First-principles data

ErLa2O4Cl (P4/mmm) was studied in HSE12s (remark: not the ground state), where its V/N equals 18.2 Å³ per atom.